Simulation summary

Compound	Space group	Case	Functional	Calculated band gap [eV]
hexagonal SnNi2Te2	P6_3/mmc	2D form, layer count 1	PBEsol+DMFT	0.00